| crystal | symmetry | functional | computed band gap [eV] |
|---|---|---|---|
| Ce₂Co₂Si₃Ge₃ | C2 | DFT-r2SCAN | 0.00 |
| hafnium zirconate | Pc | r2SCAN+D3(BJ)-ATM | 4.47 |